In2Se2S (I41md), S on In's site | r²SCAN+rVV10 with HSE06 band edges (remark: From another starting structure this defect rearranged the whole cell, so a lower form exists, its energies are upper limits, and its levels may be wrong) | N_unpaired (q = +1) 0.00 | N_unpaired (q = 0) 1 | N_unpaired (q = -1) 0.00
NbCoO4 (#12), Nb_i center | r²SCAN with HSE06 band edges | N_unpaired (q = +5) 0.00 | N_unpaired (q = +4) 1 | N_unpaired (q = +3) 0.00